| crystal | symmetry | method | result |
|---|---|---|---|
| NbBr3F6 | P-1, triclinic | HSE | calculated least direct gap 3.01 eV; calculated band gap with spin-orbit coupling 2.95 eV |
| LaCrAl5 | P4/mmm, tetragonal | r²SCAN | states at the Fermi level 0.41 per eV per atom |
| C8H2O4Br4 | C2/m, monoclinic | r2SCAN+rVV10 | mean electron mass 3.00 electron masses |
| LiNb3O8 | Cmcm, orthorhombic | r²SCAN | gap slope with pressure 19.2 meV/GPa; calculated gap slope with log volume -2.01 eV; calculated least direct gap slope with log volume -1.04 eV; hydrostatic bulk modulus 104 GPa |
| CaRuZn | Imma, orthorhombic | r²SCAN | resistivity times mean free path along worst axis 21.1 ×10⁻¹⁶ Ω m² |
| Sc2MgPd9 | P4/mmm, tetragonal | r²SCAN | interband ε2 (3 eV) 11; interband ε2 (5 eV) 6.5 |
| RuRh4Pd | P4/mmm, tetragonal | r²SCAN | field gradient Vzz (Ru) -1.17 ×10²¹ V/m²; field gradient's asymmetry (Ru) 0.00; quadrupole coupling size (Ru) 13.0 MHz; highest NQR line (Ru) 3.89 MHz; field gradient Vzz (Pd) 1.83 ×10²¹ V/m²; field gradient's asymmetry (Pd) 0.00 |
| Ag3Ga2Al2 | C2/m, monoclinic | r²SCAN | interband ε2 (0.5 eV) 63; interband ε2 (0.75 eV) 52; interband ε2 (1 eV) 33; interband ε2 (1.25 eV) 30; interband ε2 (1.5 eV) 29; interband ε2 (2 eV) 29 |